DFT results

Rb4AuBr3 (Cmmm), neutral Br vacancy (site 2 of 2), 32-atom cell by r2SCAN+D3(BJ)-ATM => cell spin magnetic moment 1 μB, maximum spin magnetic moment on a single atom 0.020 μB
platinum disulfide (P6_3mc), 2D form, 2 layers by rev-vdW-DF2 (remark: doubtful) => electron affinity 5.01 eV
Au1 Sb1 Sn1 (F-43m) by AM05 => DOS near EF (about ±0.4 eV) 0.370 states/eV per atom
Fe2 Mn1 Ni2 (R-3m), gallium substituting for iron, 1 in 14 by SevenNet-l3i5 (machine-learned potential) => energy of substitution -0.38 eV
Co2 Fe1 Ni2 (I4mm), (110) face, 3.5 Å film by PBEsol => surface energy 2.78 J/m^2
Cd1 S2 Zn1 (I-42d), (110) face, 7.9 Å film by HSE06 => average nearest-neighbor distance ⟨dNN⟩ 2.345 Å, slab thickness d between the centres of the outermost atoms 6.507 Å, smallest interatomic separation 2.264 Å
Al3 Co2 Ni2 Pt1 (Cmmm), neutral cobalt-site vacancy, 32-atom cell, from the pure elements by HSE06 (remark: doubtful: it includes the strain energy of another functional's geometry) => defect formation energy -5.26 eV
Y3Cu2 (Cmmm), (100) surface, 6.6 Å film by HSE06 => computed electronic band gap 0.00 eV